{"compound": "PtCoSi2", "space_group": "Pmn21", "method": "MACE-MPA-0 (machine-learned potential)", "Voigt–Reuss–Hill shear modulus [GPa]": 85.91, "polycrystalline Young's modulus (Hill) [GPa]": 224.2, "Poisson's ratio (Hill)": 0.305, "longitudinal wave velocity of the polycrystalline aggregate [km s⁻¹]": 5.668, "polycrystalline shear wave velocity [km s⁻¹]": 3.002, "Debye temperature (elastic) [K]": 419.5}
{"compound": "ScTaNb2Mn2", "space_group": "Imm2, orthorhombic", "method": "r2SCAN", "density of states N(E) averaged over approximately EF ± 0.2 eV [states/eV per atom]": 0.656}
{"compound": "In6Se5S", "system": "sheet", "method": "revPBE", "calculated min. direct gap [eV]": 1.468}
{"compound": "PrTiO2S", "space_group": "P4/mmm, tetragonal", "method": "PBE", "remark": "not the ground state", "volume [Å³ per atom]": 15.2}
{"compound": "Ni6MoSi6", "space_group": "P6/mmm", "system": "+2.4% biaxial strain in the (0001) plane, other dimensions held", "method": "MACE-MPA-0 (machine-learned potential)", "remark": "without LO-TO splitting", "highest phonon wavenumber at q = 0 (without LO–TO splitting) [cm⁻¹]": 410}
{"compound": "cubic perovskite BaTiO3", "method": "PBE+SOC", "calculated energy band gap [eV]": 1.83, "experiment": "band gap = 3.41 eV (thermal gap from high-temperature equilibrium conductivity (above 600 C), conductivity minimum vs PO2)"}
{"compound": "PbSi7C8", "space_group": "P3m1, trigonal", "method": "PBE", "volume [Å³ per atom]": 11.4}
{"compound": "ordered Sn0.5Ge0.25Si0.25", "space_group": "Pmm2, orthorhombic", "method": "PBE", "Voigt–Reuss–Hill shear modulus [GPa]": 31.03, "polycrystalline Young's modulus (Hill) [GPa]": 76.50}
{"compound": "LiBiO3", "space_group": "R3c, rhombohedral", "method": "LDA", "Voigt–Reuss–Hill shear modulus [GPa]": 64.35, "polycrystalline Young's modulus (Hill) [GPa]": 157.8, "single-crystal elastic constant C11 [GPa]": 179.5, "single-crystal elastic constant C12 [GPa]": 51.19, "single-crystal elastic constant C13 [GPa]": 61.74}
{"compound": "ordered AuCl0.5Br0.5", "space_group": "P3m1, trigonal", "method": "PBEsol", "crystallographic density Dx [g/cm3]": 8.500, "a [angstrom]": 3.784, "lattice constant c [angstrom]": 8.025, "mean bond length between the Au site and its 4 nearest neighbours [angstrom]": 2.635}
{"compound": "ordered Zr0.5Ti0.5Nb2N3", "space_group": "C2, monoclinic", "method": "rev-vdW-DF2", "density of states N(E) averaged over approximately EF ± 0.4 eV [states/eV per atom]": 0.379}
{"compound": "Sb2Te3", "space_group": "Pnma, orthorhombic", "system": "+3% biaxial strain in the (100) plane", "method": "PBE+D3(BJ)", "calculated min. direct gap [eV]": 0.477}
{"compound": "ZrMoS4", "system": "two-dimensional structure, +2% biaxial strain in its plane", "method": "PBEsol", "mean nearest-neighbor separation [angstrom]": 2.449, "distance between the outermost atomic planes [angstrom]": 3.130, "smallest first-neighbour distance of zirconium [angstrom]": 2.532, "maximum distance from Zr to its first-shell neighbors [angstrom]": 2.619}
{"compound": "H2Mg2SiO5", "space_group": "Imm2, orthorhombic", "system": "+2% biaxial strain in the (001) plane, other dimensions held", "method": "PBEsol", "me* [m₀]": 0.46}
{"compound": "KCaWNbO6", "space_group": "F-43m, cubic", "system": "at 10 GPa", "method": "PBEsol", "density of states N(E) averaged over approximately EF ± 0.2 eV [states/eV per atom]": 0.221}
{"compound": "Ag9In2Sn", "space_group": "P-3m1, trigonal", "method": "PBEsol", "ΔEf [eV atom⁻¹]": -0.05}
{"compound": "8H-SiC", "space_group": "P63mc", "method": "PBE+D2", "calculated min. direct gap [eV]": 2.873, "experiment": "SiC (3C, F-43m): smallest direct gap = 5.8 eV (X5v-X1c critical point transition, assigned with band calculation, reflectivity)"}
{"compound": "Nb2FePt3", "space_group": "R-3m", "method": "PBE", "remark": "not the ground state", "magnetic moment [μB per atom]": 0.52}
{"compound": "MnFeSiO4", "space_group": "P212121", "method": "PBE+U", "magnetic moment [μB per atom]": 0.00}
{"compound": "CeOTe", "space_group": "F-43m, cubic", "method": "PBE+D3(BJ)", "volume [Å³ per atom]": 24.8}
{"compound": "Ge2PbC3", "space_group": "P3m1, trigonal", "method": "r2SCAN", "crystallographic density Dx [g/cm3]": 7.454, "mean nearest-neighbor separation [angstrom]": 1.907, "a [angstrom]": 3.395, "lattice constant c [angstrom]": 8.672, "mean bond length between the Pb site and its 4 nearest neighbours [angstrom]": 2.240}
{"compound": "ordered SnTe1.5S0.5", "space_group": "Cm, monoclinic", "system": "+3% biaxial strain in the (010) plane, other dimensions held", "method": "LDA", "density of states N(E) averaged over approximately EF ± 0.4 eV [states/eV per atom]": 0.453}
{"compound": "MgAl2N2F2", "space_group": "F-43m", "method": "PBE", "calculated min. direct gap [eV]": 0.936}
{"compound": "CuIrAl", "space_group": "Pmmm, orthorhombic", "method": "PBEsol", "crystallographic density Dx [g/cm3]": 9.744, "mean nearest-neighbor separation [angstrom]": 2.495, "a [angstrom]": 2.780, "b-axis length [angstrom]": 4.105, "lattice constant c [angstrom]": 4.223, "mean bond length between the Ir site and its 10 nearest neighbours [angstrom]": 2.559}
{"compound": "ordered CdS0.8Se0.2", "space_group": "R3m, rhombohedral", "system": "at 4 GPa", "method": "PBE", "me* [m₀]": 0.11}
{"compound": "VC", "space_group": "P-6m2", "method": "PBE", "magnetic moment [μB per atom]": 0.35}
{"compound": "Ta2CrC3", "space_group": "C2/m, monoclinic", "method": "SevenNet-l3i5 (machine-learned potential)", "bulk modulus K [GPa]": 291}
{"compound": "Si2CGe", "space_group": "P-6m2, hexagonal", "system": "at 4 GPa", "method": "rev-vdW-DF2", "crystallographic density Dx [g/cm3]": 3.923, "mean nearest-neighbor separation [angstrom]": 2.251, "smallest first-neighbour distance of germanium [angstrom]": 2.240, "maximum distance from Ge to its first-shell neighbors [angstrom]": 2.263, "relative volume change [%]": -29.37}
{"compound": "beta-Ge3N4", "system": "started as P63", "method": "r2SCAN", "ε∞ (isotropic average)": 4.806}
{"compound": "ordered Sc0.5Ga0.5N", "space_group": "C2/m, monoclinic", "method": "PET-OMAD-S (machine-learned potential)", "volume [Å³ per atom]": 10.4}
{"compound": "B6NP3Sb2", "space_group": "P3m1", "method": "MACE-MPA-0 (machine-learned potential)", "volume [Å³ per atom]": 12.8}
{"compound": "Sr2CuO2I2", "space_group": "I4/mmm, tetragonal", "system": "-2.4% uniaxial strain along [110]", "method": "r2SCAN+D3(BJ)", "calculated energy band gap [eV]": 0.00}